Zr₃VO [Cmcm], no spin | DFT (r2SCAN) | near-Fermi-level density of states (DOS, window half-width ≈ 0.2 eV) 1.186 states/eV per atom | energy relative to the solution obtained from ferromagnetic initial spins 339.7 meV per V atom
AgPd₂Zn [Fm3̄m], started as I4/mmm | DFT-PBEsol | near-Fermi-level density of states (DOS, window half-width ≈ 0.2 eV) 0.196 states/eV per atom | ⟨v_F⟩ 9.248 10⁵ m/s | total energy with respect to the Fm3̄m structure -0.05 meV/atom | Poisson's ratio (Hill) 0.390
Ti₂BN [Cmcm], +3% uniaxial strain along [010] | AM05 | near-Fermi-level density of states (DOS, window half-width ≈ 0.2 eV) 0.378 states/eV per atom
Nb₃V [Cmcm], -1% uniaxial strain along [001] | DFT-PBEsol | near-Fermi-level density of states (DOS, window half-width ≈ 0.2 eV) 1.480 states/eV per atom | strain energy 1.038 meV/atom | σ (uniaxial, tension positive) -1.816 GPa
NiGe₂ (nickel digermanide) [I4/mmm] | r2SCAN-L | near-Fermi-level density of states (DOS, window half-width ≈ 0.2 eV) 0.601 states/eV per atom | ⟨v_F⟩ 5.310 10⁵ m/s
Ir₃Ni₂Cu [P3m1] | vdW-DF | near-Fermi-level density of states (DOS, window half-width ≈ 0.2 eV) 1.380 states/eV per atom
Ni₄AuIn [C2/m], at 7.5 GPa | SCAN | near-Fermi-level density of states (DOS, window half-width ≈ 0.2 eV) 1.132 states/eV per atom
fluorite-type AuIn₂, +3% biaxial strain in the (110) plane, other dimensions held | DFT (LDA) | near-Fermi-level density of states (DOS, window half-width ≈ 0.2 eV) 0.344 states/eV per atom | ⟨v_F⟩ 11.58 10⁵ m/s | mean biaxial stress (tension positive) 4.393 GPa
HfV₅ [P2/m], on the lattice of TiV5 | DFT (r2SCAN) | near-Fermi-level density of states (DOS, window half-width ≈ 0.2 eV) 1.554 states/eV per atom
MnPt3Ni4 [P4/mmm], -0.5% biaxial strain in the (001) plane | DFT (LDA) (remark: not the ground state) | near-Fermi-level density of states (DOS, window half-width ≈ 0.2 eV) 1.508 states/eV per atom | spin polarization around the Fermi energy -14.57 % | highest spin magnetic moment among all atomic sites 0.886 μB
ZnSn₂Se₃ [I4/mmm], on the lattice of CdSn2Se3 | DFT (r2SCAN) | near-Fermi-level density of states (DOS, window half-width ≈ 0.2 eV) 0.104 states/eV per atom
U₂NiHgSn₂ [P6̄m2] | DFT (r2SCAN) | near-Fermi-level density of states (DOS, window half-width ≈ 0.2 eV) 0.880 states/eV per atom | spin polarization around the Fermi energy 35.35 % | highest spin magnetic moment among all atomic sites 2.860 μB
HfFeAl5 [P4/mmm] | DFT-PBEsol (remark: doubtful: the average over energy may be far from the value at the Fermi level itself, and can even change the other way) | near-Fermi-level density of states (DOS, window half-width ≈ 0.2 eV) 0.393 states/eV per atom
HgMnSSe [Cm], on the lattice of HgZnSSe | DFT-PBEsol | near-Fermi-level density of states (DOS, window half-width ≈ 0.2 eV) 0.117 states/eV per atom | spin polarization around the Fermi energy -18.84 % | highest spin magnetic moment among all atomic sites 4.117 μB
HfMo₇ [P4/mmm] | SCAN | near-Fermi-level density of states (DOS, window half-width ≈ 0.2 eV) 0.499 states/eV per atom
MnIr2Sn [Fm-3m], on the lattice of MnIr2Ga | AM05 | near-Fermi-level density of states (DOS, window half-width ≈ 0.2 eV) 0.616 states/eV per atom | ⟨v_F⟩ 3.169 10⁵ m/s | spin polarization around the Fermi energy -16.27 % | highest spin magnetic moment among all atomic sites 3.526 μB